Simulation summary

formula; space group; theory; density of states N(E) averaged over approximately E_F ± 0.4 eV [states/eV per atom]
Sc5Si3; P63/mcm; HSE03; 0.501